Computed values

| Crystal | System | Theory | Remark | Result |
|---|---|---|---|---|
| addition channel of the gas-phase WO2Cl2 + CH4 reaction leading to W(CH3O)(OH)Cl2 | - | transition-state theory with Eckart tunneling on ωB97M-V//ωB97X-D3(BJ) | not checked against measurements; needs a change of spin, so may be far slower; may be far slower at low pressure; a path in another spin may be far faster; strong spin-orbit coupling is left out | log10 of the ratio of the singlet-path reaction rate to the collision rate at 100 °C in the high-pressure limit -58.3; log10 of the ratio of the singlet-path reaction rate to the collision rate at 200 °C in the high-pressure limit -46.8; log10 of the ratio of the singlet-path reaction rate to the collision rate at 300 °C in the high-pressure limit -39.2; log10 of the ratio of the singlet-path reaction rate to the collision rate at 400 °C in the high-pressure limit -33.9 |
| (2×2)-O/Ru(0001) (1/4 ML O, hcp) with an additional 11.9 F nm⁻² adsorbed | removal of one surface atom as RuOF4(g), lateral cell area of 1.01 nm² | RPBE//r2SCAN+rVV10 | not checked against measurements; a rebuilt layer, which a real surface needn't reach; an upper bound | E_removal (easiest site found, any ligands from the surface) 1.00 eV |
| amorphous TiO2 surface bearing 4.1 OH groups per nm² | reaction C4H9S* → C4H8 + S* + H* at a full inhibitor layer of butanethiol (bound by BuSH + OH* → C4H9S* + H2O; 2.7 per nm²), lateral cell area: 1.46 nm² | ωB97M-V//r2SCAN+rVV10 | r2SCAN+rVV10 missed its lab check on layers' densities and losses; one patch of a glass that a learned potential made | activation barrier 2.53 eV |
| O vacancy with added F near the amorphous HfO2/amorphous In2O3 interface | z = 0.6 Å into amorphous In2O3, with z = 0 at interface 1 | r²SCAN | one site in one model; a lower structure may be missing; not checked against measurements | F dissociation energy to interstitial F 5.8 Å into a-In2O3, E_F at the VBM of a-In2O3 0.47 eV; F binding energy relative to interstitial F 5.8 Å into a-In2O3, positive if bound, E_F at midgap of a-In2O3 1.40 eV; E_b (positive if bound) vs. interstitial F 5.8 Å into amorphous In2O3, E_F at the conduction band minimum of amorphous In2O3 1.40 eV |
| Mo/o-Hf0.5Zr0.5O2/Mo stack in short circuit ((001)-oriented Pca2_1 film, (110)-oriented metal) | 8 cation planes thick, ordered alloy, bcc Mo strained to fit the film, abrupt single-domain model, polarization counted from cubic fluorite, with 1/2 O removed for each outermost cation at its top interface | TASK on r2SCAN+rVV10 geometries | not checked against measurements; such voltages were far off in lab checks, mostly with the wrong sign | built-in potential difference at zero D field (electron SBH, top minus bottom) -0.35 V |
| SiH4 adsorbed on bare Ge(100), with buckled dimers (p(2×2)) | coverage 0.78 per nm², intact | RPBE-D3//r2SCAN+rVV10 | the same calculation in r2SCAN+rVV10 missed its lab check | E_ad (negative values indicate attraction to the surface) -0.19 eV |
| a-Si3N4 with 4.3 NH2/nm² and 4.3 NH/nm² | tetrakis(dimethylamido)hafnium adsorbed on a full inhibitor layer of butylamine (bound by BuNH2 → C4H11N*; 1.7 per nm²), less one molecule per cell,, lateral cell area: 1.16 nm² | rev-vdW-DF2//r2SCAN+rVV10 | not checked against measurements; one patch of a glass that a learned potential made; the slab has a lower form | ΔE_ads for the molecularly adsorbed state (negative = stable) -1.19 eV |
| adsorbed N monomer on graphene | - | PBEsol | not checked against measurements | adsorption energy referenced to the isolated gas-phase atom (negative if bound) -1.219 eV |
| the gas-phase dissociation NH2Cl → NHCl + H | - | ωB97M-V//ωB97X-D3(BJ) | not checked against measurements | bond dissociation energy D_0 3.88 eV |
| gaseous AlMeEt | name: ethyl(methyl)aluminium | ωB97X-D3(BJ) | - | shortest center-to-ligand Al-C distance 1.972 Å; max. central atom-ligand distance d(Al-C) 1.978 Å; θ_C-Al-C 116 deg |
| metathesis reaction SiHCl3 + Al(CH3)3 → SiHCl2CH3 + Al(CH3)2Cl in the gas phase | - | transition-state theory with Eckart tunneling on ωB97M-V//ωB97X-D3(BJ) | not checked against measurements | log10(k_∞/k_coll) at 100 °C -15.0; log10(k_∞/k_coll) at 200 °C -13.1; log10(k_∞/k_coll) at 300 °C -11.8; log10(k_∞/k_coll) at 400 °C -10.8 |
| gas-phase dissociation Sn(O)Me⁺ (rearranged) → SnO + CH3⁺ | - | ωB97M-V//ωB97X-D3(BJ) | not checked against measurements | E_diss at 0 K 5.10 eV |